Calculated properties

With r2SCAN+rVV10, we obtain for BN in No. 194 (layered hexagonal structure, in tension along [0001], other stresses relaxed) a lateral strain ε_lat normal to the plane containing the load axis and [2-1-10] at 1% longitudinal tensile strain of 0.0 %, a lateral strain ε_lat normal to the plane containing the load axis and [2-1-10] at 2.5% longitudinal tensile strain of 0.0 %, a lateral strain ε_lat normal to the plane containing the load axis and [2-1-10] at 5% longitudinal tensile strain of 0.0 %, a lateral strain ε_lat normal to the plane containing the load axis and [2-1-10] at 7.5% longitudinal tensile strain of 0.0 %, a lateral strain ε_lat normal to the plane containing the load axis and [2-1-10] at 10% longitudinal tensile strain of 0.0 % and a lateral strain ε_lat normal to the plane containing the load axis and [2-1-10] at 12.5% longitudinal tensile strain of 0.0 %. Calculations on rutile TiO2 ((110) film at +2% biaxial strain, space group Ima2) with PBEsol (remark: not checked against measurements) yield a total-energy difference (strained minus stress-free cell) of 31.4 meV per formula unit and an average biaxial stress (+ tensile, − compressive) of 7.5 GPa. Calculations on H atom transfer from adsorbed AlH(CH3)2I to the Al-terminated Al3Ti(110) surface, leaving Al(CH3)2I* with harmonic transition-state theory on optB88-vdW//rev-vdW-DF2 (remark: the same calculation in rev-vdW-DF2 missed its lab check on barriers; an adsorbate has partly split) yield a log10 of the reverse reaction rate per site in s⁻¹ at unit coverages and 300 °C of 12.2. Calculations on tetrakis(tert-butoxo)hafnium adsorbed on a full inhibitor layer of ethanol (bound by EtOH → C2H5O* + ½ H2; 6.7 per nm²), less one molecule per cell, on bare (110) face of tungsten (1.48 nm² of surface per supercell) with transition-state theory on r2SCAN+rVV10 (remark: not checked against measurements; the reference layer relaxed to a lower form; with estimated vibrations) yield an Arrhenius parameter Ea of molecular desorption at 250 °C of 0.82 eV, a log10(A_des / s⁻¹) for molecular desorption at 250 °C of 20.8, a log10 of the molecular desorption rate constant in s⁻¹ at 150 °C of 11.0 and a log10 of the molecular desorption rate constant in s⁻¹ at 250 °C of 12.9.